Computed values

Ru₃Ni(110) surface (Pmmm, orthorhombic), 6.5 Å film by DFT (PBE) → D(E) averaged from about 0.2 eV below to about 0.2 eV above E_F 1.197 states/eV per atom
δ′-LiAl₃(111) surface (Pm-3m, cubic), 16.3 Å film by PBE+D3 (remark: doubtful) → D(E) averaged from about 0.2 eV below to about 0.2 eV above E_F 0.411 states/eV per atom
AlB2-type ScB2 (P6/mmm), (10-11) surface, 10.7 Å film by DFT (LDA) → D(E) averaged from about 0.2 eV below to about 0.2 eV above E_F 0.354 states/eV per atom
Nb₂MoCN₂(11-20) surface (P-6m2, hexagonal), 8.9 Å film by DFT (r2SCAN) → D(E) averaged from about 0.2 eV below to about 0.2 eV above E_F 0.451 states/eV per atom